HSE06 predicts that La₂YAg [I4/mmm, tetragonal] (remark: doubtful: it includes the strain energy of another functional's geometry) has a formation energy of -0.10 eV per atom.
HSE06 predicts that Mo₂IrCo₂Pt₃ [Pmm2, orthorhombic] has a magnetic moment of 0.56 μB per atom.
r2SCAN0 predicts that CI₃F [Pnma, orthorhombic] (pressure: 1.5 GPa) has a calculated smallest direct gap of 3.599 eV.
HSE06 predicts that ZrHg₂Sb [I4̄m2, tetragonal] has a formation energy of -0.18 eV per atom.
PBEsol predicts that RhZn7 [Fm-3m] (on the lattice of RhPd7) has a bulk modulus of 91 GPa.
r2SCAN predicts that Mn3Co5 [Pmm2] (+4.5% biaxial strain in the (001) plane, other dimensions held) has a magnetic moment of 2.32 μB per atom.
In the lab, LaPd3 (Pm-3m) shows a band gap of 0 eV (a metal, no gap). HSE06 predicts that L12 LaPd₃ has a calculated band gap of 0.00 eV.
Measurements on CoSi2 (Fm-3m) find a formation enthalpy of -24.6 kcal/mol (298 K). LDA gives CoSi₂ [P6/mmm, hexagonal] (remark: doubtful: it includes the strain energy of another functional's geometry) a formation energy of 0.26 eV per atom.
LAK gives TaNbCo₂Si₄ [P4̄m2, tetragonal] (remark: doubtful: it includes the strain energy of another functional's geometry) a formation energy of -0.06 eV per atom.
PBEsol predicts that LiAgIn2Se4 [I-4] (+1% biaxial strain in the (100) plane) has an electron effective mass of 0.10 electron masses.
r2SCAN predicts that PtZnPb₂O₆ [R3, rhombohedral] (R3-ordered, unlike-pair fraction 74%) (remark: doubtful: it includes the strain energy of another functional's geometry) has an energy relative to the R3 order with 68% unlike pairs of -17.88 meV/atom.
HSE06+D3 gives Hf2TiSe6 [C2/m] (+1% uniaxial strain along [010]) a calculated smallest direct gap of 0.763 eV, an energy relative to the unstrained cell of 0.814 meV/atom and a uniaxial stress, positive in tension of 1.141 GPa.
PBEsol+SOC predicts that α-Sr₂VO₄ [I4/mmm, tetragonal] ((001)-plane biaxial strain: -1.5%) has a magnetic moment of 0.12 μB per atom.
HSE06+D3(BJ) predicts that C10H8Br2Cl2P2Pt [P-1] has a calculated smallest direct gap of 2.877 eV.
CAM-B3LYP gives C₃H₁₂GaN [R3m, rhombohedral] a calculated band gap of 9.90 eV.
r2SCAN predicts that IrSbTe [Pmn21] has a bulk modulus of 128 GPa.
r2SCAN+rVV10 gives W₂ReSSe₅ [Cm, monoclinic] ((001)-plane biaxial strain: -1.5%) a density of states within about 0.2 eV of the Fermi level of 0.379 states/eV per atom.
MACE-MPA-0 (machine-learned potential) gives AgAu₅In₄Sb₄ [P1̄, triclinic] ((100)-plane biaxial strain: +1%) a volume of 25.2 Å³ per atom.
r2SCAN+rVV10 gives ScHfPd4Si2 [Amm2] a calculated band gap of 0.00 eV.
PET-OMAD-S (machine-learned potential) gives Ti4AlC2Te [P-6m2] an elastic constant C44 of 100.0 GPa, a Poisson's ratio (Hill average) of 0.231, a longitudinal speed of sound in a polycrystal of 6.823 km/s, a transverse speed of sound in a polycrystal of 4.036 km/s and an elastic Debye temperature of 549.2 K.
r2SCAN gives Ta₄CoW₅ [P4/mmm, tetragonal] (in the Ta₄NbW₅ lattice) a magnetic moment of 0.21 μB per atom.
PET-OMat-S (machine-learned potential) gives Mn₆S₃SeTe₂ [Cm, monoclinic] a bulk modulus of 39 GPa.
r2SCAN gives ScMn₂Al₅ [I4/mmm, tetragonal] ((001) plane strained biaxially by +1.6%, remaining dimensions unchanged) a density of states within about 0.4 eV of the Fermi level of 0.393 states/eV per atom, a largest spin moment on one atom of 3.260 μB, an energy relative to the unstrained cell of 4.717 meV/atom and a mean in-plane stress, positive in tension of 3.065 GPa.
HSE06 gives TiIrRhGa [I4̄m2, tetragonal] a formation energy of -1.08 eV per atom.